First-principles data

Formula  Symmetry  Case  Method  Remark  Specific surface energy [J m-2]
In3BiSe(100) surface  P2_1/m  19.5 Å film  r2SCAN meta-GGA  doubtful: it includes the strain energy of another functional's geometry  0.5
CaAu2Si2(100) surface  I4/mmm  6.5 Å film  PET-OMat-S (machine-learned potential)  -  0.8
In4GaP3As2  Imm2  (100) surface, 4.1 Å film  GGA-PBEsol  -  0.5
VRuGa(100) surface  I4mm  10.5 Å film  r2SCAN meta-GGA  -  2.4